Calculated properties

Task: estimate the DFT (PBEsol) result for cadmium carbodiimide [I-42d] (+1.5% biaxial strain in the (100) plane).
Answer: energy relative to the unstrained cell 1.474 meV/atom and mean in-plane stress, positive in tension 0.970 GPa

Q: What does PET-OMat-S (machine-learned potential) give for Na2GeBr2Cl2 [Cmmm] (+2% uniaxial strain along [010])?
A: The energy relative to the unstrained cell is 0.905 meV/atom and the uniaxial stress, positive in tension is 0.509 GPa.

Task: estimate the r2SCAN+D3(BJ) result for ordered Sr0.25Ca0.75S [P4/mmm] (+1.5% uniaxial strain along [110]).
Answer: energy relative to the unstrained cell 2.104 meV/atom and uniaxial stress, positive in tension 1.829 GPa

Task: estimate the r2SCAN meta-GGA result for monoclinic aluminum orthoniobate (+1.5% uniaxial strain along [010]).
Answer: energy relative to the unstrained cell 2.283 meV/atom and uniaxial stress, positive in tension 4.136 GPa

Task: estimate the CHGNet 0.3.0 (machine-learned potential) result for Pd8TeS [P-4] (-2.4% biaxial strain in the (001) plane, other dimensions held).
Answer: energy relative to the unstrained cell 20.52 meV/atom and mean in-plane stress, positive in tension -8.799 GPa

Q: What does r2SCAN+SOC give for Sn2PbSi [P-6m2] (-3% uniaxial strain along [0001])?
A: The energy relative to the unstrained cell is 7.512 meV/atom and the uniaxial stress, positive in tension is -2.639 GPa.

Q: What does PET-OMat-S+D3(BJ) (machine-learned potential) give for TiSnS4 [P3m1] (-2% biaxial strain in the (0001) plane)?
A: The energy relative to the unstrained cell is 8.663 meV/atom and the mean in-plane stress, positive in tension is -3.437 GPa.

Task: estimate the PET-OMat-S+D3(BJ) (machine-learned potential) result for Rb2HgO2 [I4/mmm] (-2% biaxial strain in the (110) plane).
Answer: energy relative to the unstrained cell 4.534 meV/atom and mean in-plane stress, positive in tension -1.571 GPa

Q: What does GFN1-xTB (tight binding) give for h-boron nitride [P6_3/mmc] (+0.75% uniaxial strain along [1-100])?
A: The energy relative to the unstrained cell is 1.239 meV/atom and the uniaxial stress, positive in tension is 5.660 GPa.

Task: estimate the r2SCAN+rVV10+SOC result for Cs2HgGeSe4 [I-42m] (-2.4% uniaxial strain along [110]).
Answer: energy relative to the unstrained cell 1.068 meV/atom and uniaxial stress, positive in tension -0.449 GPa

Q: What does PET-MAD-S 1.6 (machine-learned potential) give for Al3Ni2 [Immm] (+2% biaxial strain in the (100) plane, other dimensions held)?
A: The energy relative to the unstrained cell is 9.473 meV/atom and the mean in-plane stress, positive in tension is 5.483 GPa.

Q: What does Stillinger-Weber (force field) give for HgZnTe2 [P-4m2] (-3% biaxial strain in the (001) plane)?
A: The energy relative to the unstrained cell is 10.44 meV/atom and the mean in-plane stress, positive in tension is -1.714 GPa.

Q: What does r2SCAN meta-GGA give for 27R-carborundum (+1.6% biaxial strain in the (0001) plane, other dimensions held)?
A: The energy relative to the unstrained cell is 10.08 meV/atom and the mean in-plane stress, positive in tension is 9.435 GPa.

Q: What does DFT-LDA give for monoclinic diarsenic triselenide (-3% uniaxial strain along [001], other dimensions held) (remark: doubtful: it relaxed to a cell whose proportions differ from the given one's by over 8%)?
A: The energy relative to the unstrained cell is 7.169 meV/atom and the uniaxial stress, positive in tension is -3.462 GPa.

Q: What does DFT (PBEsol) give for Ge3Si2 [R-3m] (+4.5% biaxial strain in the (0001) plane, other dimensions held)?
A: The energy relative to the unstrained cell is 48.84 meV/atom and the mean in-plane stress, positive in tension is 7.192 GPa.

Q: What does DFT (PBEsol) give for MgZnSSe [Pmm2] (+2% biaxial strain in the (001) plane, other dimensions held)?
A: The energy relative to the unstrained cell is 6.104 meV/atom and the mean in-plane stress, positive in tension is 2.414 GPa.